Computed values

In experiments on unstrained Te (A8, hexagonal, P3121), a = 4.457, c = 5.927 Å (298 K). In experiments on unstrained Te (trigonal, P3121), the density is 6.2 g/cm³. With PBE+D3(BJ), we obtain for trigonal tellurium (under biaxial strain of -0.75% in the (0001) plane) a lattice constant a of 4.278 Å, a lattice constant c of 6.009 Å, a density of 6.675 g/cm³, a mean distance to the nearest neighbour of 2.920 Å, a shortest distance from Te to its first shell of neighbours of 2.920 Å and a longest distance from Te to its first shell of neighbours of 2.920 Å.

With PBEsol, we obtain for KLiTaNbO6 (R3) a lattice constant a of 5.559 Å, a lattice constant c of 13.94 Å, a density of 5.554 g/cm³ and a mean distance to the nearest neighbour of 1.997 Å.

With PBEsol, we obtain for HgZn₃S₃Se (P3m1) (uniaxial strain ε = +3% along [11̄00]) a lattice constant a of 3.986 Å, a lattice constant c of 12.89 Å, a density of 5.472 g/cm³, a mean distance to the nearest neighbour of 2.367 Å, a shortest distance from S to its first shell of neighbours of 2.314 Å and a longest distance from S to its first shell of neighbours of 2.519 Å.

With PBEsol, we obtain for a two-dimensional crystal of ZrTiS₂Se₂ (uniaxial strain ε_yy = +1%, y in-plane and ⊥ shortest lattice vector) a lattice constant a of 3.540 Å, a lattice constant b of 6.228 Å, a mean distance to the nearest neighbour of 2.488 Å, a height between the outermost atoms of 3.150 Å, a shortest distance from Se to its first shell of neighbours of 2.557 Å and a longest distance from Se to its first shell of neighbours of 2.667 Å.

With r²SCAN, we obtain for W₄N₃ (I4/mmm) (pressure: 2 GPa) a lattice constant a of 4.237 Å, a lattice constant c of 8.654 Å, a density of 16.62 g/cm³, a mean distance to the nearest neighbour of 2.127 Å, a shortest distance from N to its first shell of neighbours of 2.118 Å and a longest distance from N to its first shell of neighbours of 2.163 Å.

With PBEsol, we obtain for ordered InP₀.₆As₀.₄ (R3m) (pressure: 3 GPa) a lattice constant a of 4.152 Å, a lattice constant c of 50.88 Å, a density of 5.357 g/cm³, a mean distance to the nearest neighbour of 2.526 Å, a shortest distance from As to its first shell of neighbours of 2.569 Å and a longest distance from As to its first shell of neighbours of 2.591 Å.

Calculations on ZrW₂MoN₄ (P3m1) (uniaxial strain ε = +3% along [112̄0]) with r²SCAN yield a lattice constant a of 2.897 Å, a lattice constant c of 11.58 Å, a density of 11.83 g/cm³, a mean distance to the nearest neighbour of 2.185 Å, a shortest distance from W to its first shell of neighbours of 2.166 Å and a longest distance from W to its first shell of neighbours of 2.219 Å.

Calculations on Ga₂AlP₃ (P3m1) (under biaxial strain of -0.5% in the (112̄0) plane) with PBE yield a lattice constant a of 3.881 Å, a lattice constant c of 9.485 Å, a density of 3.467 g/cm³, a mean distance to the nearest neighbour of 2.373 Å, a shortest distance from Ga to its first shell of neighbours of 2.373 Å and a longest distance from Ga to its first shell of neighbours of 2.383 Å.

Calculations on InGaPSb (P3m1) with PBEsol yield a lattice constant a of 4.225 Å, a lattice constant c of 6.959 Å, a density of 5.206 g/cm³, a mean distance to the nearest neighbour of 2.482 Å, a shortest distance from Sb to its first shell of neighbours of 2.617 Å and a longest distance from Sb to its first shell of neighbours of 2.821 Å.

With PBEsol, we obtain for Mg₇La (P4/mmm) (under biaxial strain of -2% in the (001) plane) a lattice constant a of 4.870 Å, a lattice constant c of 8.152 Å, a density of 2.654 g/cm³, a mean distance to the nearest neighbour of 3.129 Å, a shortest distance from La to its first shell of neighbours of 3.274 Å and a longest distance from La to its first shell of neighbours of 3.444 Å.

Calculations on silver aluminium telluride (AgAlTe₂) (Amm2) with PBE+D3(BJ) yield a lattice constant a of 3.907 Å, a lattice constant b of 3.896 Å, a lattice constant c of 13.70 Å, a density of 6.212 g/cm³ and a mean distance to the nearest neighbour of 2.768 Å.

Calculations on ZrPtSi₂ (Pmn2₁) (under biaxial strain of +1.2% in the (010) plane) with PBE yield a lattice constant a of 4.140 Å, a lattice constant b of 5.751 Å, a lattice constant c of 5.414 Å, a density of 8.824 g/cm³, a mean distance to the nearest neighbour of 2.604 Å and a shortest distance from Zr to its first shell of neighbours of 2.804 Å.